Calculated properties

When the reaction H2O(g) → O(surface) + H2(g) on Cl-passivated Ge(111), one Cl per top Ge, with 14.4 nm⁻² O added by adsorption (1.25 nm² supercell) is calculated with HSE06//r2SCAN+rVV10 (remark: r2SCAN+rVV10 missed its lab check on metals; a rebuilt layer, which a real surface needn't reach), the mean reaction energy (from zero up to this coverage) is 0.37 eV.

When the reaction HF(g) → F(surface) + 1/2 H2(g) on initially bare Au(111), after adsorbing 1.1 F per nm² (0.87 nm² cell) is calculated with RPBE//r2SCAN+rVV10 (remark: r2SCAN+rVV10 missed its lab check), the mean reaction energy (from zero up to this coverage) is 1.33 eV.

We ran rev-vdW-DF2//r2SCAN+rVV10 on the reaction NH2(surface) + 1/2 Cl2(g) → Cl(surface) + 1/2 N2(g) + H2(g) on β-Si3N4(10-10) with 4.5 NH2 per nm² and 4.5 NH per nm², after exchanging 4.5 NH2 per nm² for Cl (1.32 nm² supercell) (remark: not checked against measurements) and found that its mean reaction energy (from zero up to this coverage) is -0.21 eV.

When the reaction F(g) → F(surface) on Ir(111) precovered with 0.25 ML O at fcc hollow sites in a (2×2) arrangement, plus 23.6 adsorbed F per nm² (1.02 nm² supercell) is calculated with rev-vdW-DF2//r2SCAN+rVV10 (remark: r2SCAN+rVV10 missed its lab check; a rebuilt layer, which a real surface needn't reach), the mean reaction energy (from zero up to this coverage) is -3.10 eV.

When the reaction 1/2 I2(g) → I(surface) on I-covered W(110) at a coverage of 10.6 I atoms/nm², starting from the clean surface (0.85 nm² supercell) is calculated with rev-vdW-DF2//r2SCAN+rVV10 (remark: r2SCAN+rVV10 missed its lab check; a rebuilt layer, which a real surface needn't reach), the mean reaction energy (from zero up to this coverage) is -1.34 eV and the mean reaction energy (from 7.1 per nm² up to this coverage) is 0.19 eV.

When the reaction HBr(g) → HBr(surface, split or whole) on HBr-covered tetragonal SrTiO3(001), SrO-terminated, at 0.8 HBr per nm², starting from the bare surface (1.21 nm² supercell) is calculated with HSE06//r2SCAN+rVV10 (remark: not checked against measurements), the mean reaction energy (from zero up to this coverage) is -2.74 eV.

We ran r2SCAN+rVV10 on the reaction OH(surface) + HCl(g) → Cl(surface) + H2O(g) on hydroxylated monoclinic ZrO2(001), with 7.5 bridging OH per nm², after replacing 5.6 OH per nm² by Cl (1.07 nm² cell) (remark: not checked against measurements) and found that its mean reaction energy (from zero up to this coverage) is 0.03 eV and its mean reaction energy (from 3.7 per nm² up to this coverage) is 0.11 eV.

We ran r2SCAN+rVV10 on the reaction 1/2 S2(g) → S(surface) on ZrN(100) slab, initially bare, with S surface coverage of 2.4 atoms per square nanometre (0.84 nm² supercell) (remark: not checked against measurements) and found that its mean reaction energy (from zero up to this coverage) is -2.53 eV and its mean reaction energy (from 1.2 per nm² up to this coverage) is -2.40 eV.

When the reaction O(surface) + 1/2 S2(g) → S(surface) + 1/2 O2(g) on bixbyite Y2O3(111) with 3.1 O nm⁻² substituted by S, starting from the clean surface (1.94 nm² supercell) is calculated with RPBE//r2SCAN+rVV10 (remark: not checked against measurements), the mean reaction energy (from zero up to this coverage) is 1.67 eV.

We ran rev-vdW-DF2//r2SCAN+rVV10 on the reaction O(surface) + Cl2(g) → 2 Cl(surface) + 1/2 O2(g) on initially bare α-Al2O3(1-102) with 6.6 × 10¹⁴ O atoms/cm² each replaced by 2 Cl (1.22 nm² supercell) (remark: not checked against measurements; a rebuilt layer, which a real surface needn't reach) and found that its mean reaction energy (from zero up to this coverage) is 0.12 eV.

When the reaction 1/2 N2(g) → N(surface) on initially bare Al(100), after adsorbing 9.4 N per nm² (1.27 nm² cell) is calculated with RPBE//r2SCAN+rVV10 (remark: r2SCAN+rVV10 missed its lab check; a rebuilt layer, which a real surface needn't reach), the mean reaction energy (from zero up to this coverage) is -1.46 eV and the mean reaction energy (from 6.3 per nm² up to this coverage) is -1.71 eV.

When the reaction I(g) → I(surface) on initially bare Nb(110), after adsorbing 3.3 I per nm² (0.92 nm² cell) is calculated with RPBE//r2SCAN+rVV10 (remark: r2SCAN+rVV10 missed its lab check), the mean reaction energy (from zero up to this coverage) is -3.41 eV.

When the reaction 1/2 H2(g) → H(surface) on 4H-SiC(000-1) with one H on each top C atom, after adsorbing 12.2 H per nm² (0.98 nm² supercell) is calculated with RPA@PBEsol//r2SCAN+rVV10 (remark: r2SCAN+rVV10 missed its lab check on metals; a rebuilt layer, which a real surface needn't reach; on the hexagonally stacked one of this polytype's two terraces), the mean reaction energy (from zero up to this coverage) is 0.13 eV.

When the reaction H2O(g) → O(surface) + H2(g) on TiSi2(C54)(001), rearranged from the bare surface, at 15.3 adsorbed O per nm² (1.57 nm² supercell) is calculated with RPBE//r2SCAN+rVV10 (remark: not checked against measurements; a rebuilt layer, which a real surface needn't reach), the mean reaction energy (from zero up to this coverage) is -1.27 eV.

When the reaction HBr(g) → HBr(surface, split or whole) on HBr/m-WO3(001) at a coverage of 5.5 HBr per nm², starting from the clean surface (1.08 nm² supercell) is calculated with RPBE//r2SCAN+rVV10 (remark: not checked against measurements), the mean reaction energy (from zero up to this coverage) is -0.04 eV and the mean reaction energy (from 3.7 per nm² up to this coverage) is -0.27 eV.

We ran RPBE//r2SCAN+rVV10 on the reaction O(surface) + 1/2 S2(g) → S(surface) + 1/2 O2(g) on initially bare α-quartz SiO2(0001), closed by siloxane bridges, after replacing 3.5 O per nm² by S (1.44 nm² supercell) (remark: not checked against measurements) and found that its mean reaction energy (from zero up to this coverage) is 2.54 eV.